DFT results

Pb2ZrNbO6 (lead zirconium niobium oxide) in R3m, no. 160 by PBEsol => near-Fermi-level density of states (DOS, window half-width ≈ 0.4 eV) 0.366 states/eV per atom
KNaZnO2 (potassium sodium zinc oxide) in C2/c, no. 15, (001) face, 8.9 Å film by HSE06 => ionization energy 4.50 eV
intermetallic Pt7Sn3(110) slab in C2/m, no. 12, 7.6 Å film by rMS-RPBEl => WF 4.83 eV
Zr3Ti3Ge2Si in P-62m, no. 189 by optPBE-vdW => near-Fermi-level density of states (DOS, window half-width ≈ 0.2 eV) 0.655 states/eV per atom
ScRuPtSn in I-4m2, Ge substituting for Sn, 1 in 8 by TM => near-Fermi-level density of states (DOS, window half-width ≈ 0.4 eV) 0.292 states/eV per atom
Ti5Ge3 (titanium germanide) in P-31m, no. 162, substitutional antimony on the germanium site, 1 in 18 by r2SCAN+SOC => near-Fermi-level density of states (DOS, window half-width ≈ 0.4 eV) 0.693 states/eV per atom
intermetallic Mg4AlSn(101) slab in P4/mmm, no. 123, 7.7 Å film by r2SCAN => near-Fermi-level density of states (DOS, window half-width ≈ 0.2 eV) 0.229 states/eV per atom
Cd2Sn2PSb3 in C2 by HSE06 => computed max. energy gap near EF 0.292 eV, computed electronic gap between occupied and empty levels 0.292 eV